compound	space group	case	functional	remark	basal-plane resistivity due to electron-phonon scattering at 300 K [μΩ·cm]	e-ph resistivity at 300 K (I ∥ c) [μΩ·cm]	e-ph coupling constant	electron mean free path (EMFP) at 300 K [nm]	experiment
TaNbMoAl	P4mm	-	DFT (r2SCAN)	-	24.26	50.53	0.374	5.471	-
Hf3NbCN3	P3m1	-	DFT (r2SCAN)	-	86.42	36.94	0.498	4.466	-
HfPdAgSi2	I-4m2	constrained to the HfPdCuSi2 lattice	DFT (r2SCAN)	-	19.05	15.49	0.345	8.931	-
Cu6MgAl	P-6m2	constrained to the Cu6ZnAl lattice	DFT-PBEsol	-	5.312	3.348	0.213	22.30	-
Nb2MoAu2	I4/mmm	-	DFT (r2SCAN)	-	40.98	26.60	0.465	5.896	-
Ti4MoAl3	I4/mmm	-	DFT (r2SCAN)	doubtful	97.67	98.43	0.364	2.620	-
ZrNi2Si2	I4/mmm	-	DFT (r2SCAN)	-	16.01	8.677	0.299	8.544	-
Cu3In	P63/mmc	-	DFT (r2SCAN)	-	6.110	4.659	0.323	15.34	-
Ti2Ru	I4/mmm	-	DFT-PBEsol	-	14.70	40.23	0.399	5.395	-
BaYPt2	P4/mmm	-	DFT (r2SCAN)	-	12.19	22.11	0.280	12.36	-
beta-niobium hemicarbide	-	-	DFT-PBEsol	-	37.78	29.10	0.291	6.399	Nb2C (hcp, P63/mmc): resistivity = 65 μΩ cm (298 K)
BaSrZnGe	R3m	-	DFT-PBEsol	doubtful	89.43	88.96	0.179	7.572	-
V2WTi2	R-3m	-	DFT (r2SCAN)	-	47.89	79.28	1.048	1.671	-
Ta3NbTi2C6	P3m1	-	DFT (r2SCAN)	-	22.44	23.34	0.678	4.609	-
Sr3PdAl3Ge2	P-62m	-	DFT (r2SCAN)	-	56.54	159.2	0.486	5.099	-
SrHfCu4Al2	P-6m2	-	DFT (r2SCAN)	-	18.99	105.5	0.323	7.091	-
Rh3In	P6_3/mmc	-	DFT (r2SCAN)	-	18.16	18.57	0.266	8.077	-
AgY2	P4/mmm	constrained to the MgY2 lattice	DFT (r2SCAN)	-	53.25	150.9	0.594	2.542	-
In3P2As	P-3m1	-1% uniaxial strain along [0001]	DFT-PBEsol	-	28.86	26.86	0.862	4.086	-
V5MoN6	P-62m	-	DFT (r2SCAN)	-	10.96	11.53	0.080	25.92	-
Ta2Hf2MoP5	P-6m2	constrained to the Ta2Nb2MoP5 lattice	DFT (r2SCAN)	-	59.69	378.1	0.593	2.687	-
NbPt	P4/mmm	-	DFT (r2SCAN)	-	10.12	9.309	0.339	9.967	-
Hf3TaC4	P4/mmm	-	DFT (r2SCAN)	-	18.52	14.48	0.448	9.882	-
Nb2ZnC	P6_3/mmc	-	DFT (r2SCAN)	-	57.73	55.86	0.312	6.420	-